Ag₂AuSn₄ (space group R3̄m) (at 2.5 GPa) was studied in LAK, where its calculated energy gap equals 0.00 eV.

Within rVV10, La₄PdCuZn₂ (space group P6̄m2) is found to have an elastic constant C33 of 30.83 GPa, an elastic constant C44 of 14.94 GPa, a Poisson's ratio from the Hill-averaged bulk and shear moduli of 0.294, a longitudinal sound speed in the polycrystalline material of 2.874 km s⁻¹, a transverse sound velocity vt of the polycrystalline aggregate of 1.551 km s⁻¹ and a Debye temperature from elastic constants of 170.7 K.

CoPd₃ (space group P4/nmm) (on the lattice of CoNi3) was studied in r²SCAN (remark: doubtful), where its VRH shear modulus G equals 184.3 GPa, its E_Hill equals 506.7 GPa, its elastic constant C11 equals 1054 GPa, its elastic constant C12 equals 396.7 GPa, its elastic constant C13 equals 592.9 GPa and its elastic constant C33 equals 810.6 GPa.

HfV₂WO₁₀ (space group P4) was studied in r²SCAN, where its unit cell dimension c equals 3.996 Å, its average nearest-neighbor distance equals 1.752 Å and its longest W bond length in the first coordination shell equals 1.908 Å.

Pb₃GeO (space group Pm3̄m) was studied in GGA-PBEsol, where its heat of formation equals -0.21 eV/atom.

V₂NbGa₂ (space group P4/mbm) (-2.4% uniaxial strain along [110]) was studied in r²SCAN, where its average volume per atom equals 14.7 Å³ per atom.

Within optPBE-vdW, C₁₈H₁₀F₃NO₆S₄ (space group P1̄) (at 3 GPa) is found to have a calculated energy gap of 0.89 eV.

Within SevenNet-l3i5 (machine-learned potential), NaLaTi₂O₆ (space group P4/mmm) is found to have an average volume per atom of 12.0 Å³ per atom.

Mg4La2NdCu4 (space group Immm) was studied in GGA-PBEsol (remark: doubtful: the cells may be in different spin or electronic states, so their differences needn't come from the stated change), where its electronic density of states near the Fermi level (within about 0.4 eV) equals 1.299 states/eV per atom, its spin polarisation near the Fermi level equals 47.45 % and its maximum site-projected spin moment equals 3.215 μ_B.

Within HSE, Pb2HgZnSe4 (space group Pmmm) is found to have a calculated energy gap of 0.00 eV.

Within r²SCAN, IrCo₂Ni₈ (space group C2/m) (-2% uniaxial strain along [010]) is found to have a net magnetization of 0.93 μ_B/atom.

SrAg₆Si₂ (space group P4/mmm) was studied in HSE, where its frequency of the lowest Γ-point optical mode (negative values denote imaginary frequencies) equals 68.67 cm-1.

Within rev-vdW-DF2, NiAgIr₃ (space group Cm) is found to have an electronic density of states near the Fermi level (within about 0.2 eV) of 1.253 states/eV per atom.

Within r²SCAN, Hf3Au5 (space group P4/mmm) (on the lattice of Ti3Au5) is found to have an average nearest-neighbor distance of 2.810 Å and an average distance from the Hf site to its 10 nearest neighbors of 2.844 Å.

Within r²SCAN, ordered In₀.₆Al₀.₄P (space group C2/m) (+1.2% biaxial strain in the (001) plane) is found to have an average volume per atom of 19.2 Å³ per atom.

Ta₂Sn₃Te₁₀ (space group P3̄m1) was studied in r2SCAN+D3(BJ), where its average volume per atom equals 30.5 Å³ per atom.

MgHgZn₂Te₄ (space group Aem2) was studied in r²SCAN, where its average volume per atom equals 31.4 Å³ per atom.

TaW₇ (space group P4/mmm) was studied in HSE (remark: doubtful: it includes the strain energy of another functional's geometry), where its heat of formation equals -0.06 eV/atom.

Ga2Al3N3P2 (space group R3m) was studied in SevenNet-0 (machine-learned potential), where its average volume per atom equals 14.3 Å³ per atom.

Ca₂CdSeO₆ (space group Fm3̄m) was studied in HSE, where its crystallographic density Dx equals 4.989 g/cm3, its average nearest-neighbor distance equals 2.015 Å, its lattice parameter a equals 7.880 Å and its average distance from the Ca site to its 12 nearest neighbors equals 2.793 Å.

Within GGA-PBEsol, VTaSiC3 (space group P3m1) (+0.5% uniaxial strain along [1-100]) is found to have an average volume per atom of 11.8 Å³ per atom.

Cs₂TaBr₆ (space group P3̄m1) was studied in MS-PBEl, where its electronic density of states near the Fermi level (within about 0.2 eV) equals 1.393 states/eV per atom.

NaSrGeNbO6 (space group F-43m) was studied in GGA-PBEsol, where its average volume per atom equals 11.5 Å³ per atom.

SrHfP₂O₈ (space group P3̄) was studied in HSE, where its calculated direct band gap equals 6.158 eV and its median of the optical transition energies equals 12.77 eV.